orthorhombic Ba6AgAu2 (space group Pnnm) by r2SCAN meta-GGA => partial DOS of Ba 5d states at E_F per eV and Ba atom 0.70, partial DOS of Ag 4d states at E_F per eV and Ag atom 0.016, partial DOS of Au 5d states at E_F per eV and Au atom 0.021
triclinic Ho2CuGe4O12 (space group P-1) by r²SCAN shifted to the HSE06 gap => index of refraction at 33° to the b-axis for a wavelength of 589 nm 1.71, index of refraction at 589 nm for light polarized 23° from the c-axis 1.77, principal refractive index at 589 nm (50° from a) 1.78
rhombohedral BaMgAg2 (space group R-3m) by r2SCAN meta-GGA => partial DOS of Ba 5d states at E_F per eV and Ba atom 0.84, partial DOS of Ag 4d states at E_F per eV and Ag atom 0.028
tetragonal Th2Al (space group I4/mcm) by r2SCAN meta-GGA => average volume of thorium atoms by Bader partitioning 30.8 Å3, average volume of aluminum atoms by Bader partitioning 23.2 Å3
tetragonal RhCu2Zn5 (space group I4/mmm) by r2SCAN meta-GGA => E_f -0.24 eV atom⁻¹
cubic Rb2LiSbBr6 (space group Fm-3m) by r²SCAN+rVV10 => minimum Li–Br interatomic distance 2.67 Å, minimum Sb–Br interatomic distance 2.77 Å, minimum Rb–Br interatomic distance 3.85 Å
monoclinic Mg4RhBi (space group C2/c) by HSE06 hybrid DFT => calculated band gap 0.00 eV
rhombohedral Mg3Pd4Ag (space group R-3m) by r2SCAN meta-GGA => average Bader charge of Mg 1.59 e, average Bader charge of Pd -1.15 e, average Bader charge of Ag -0.17 e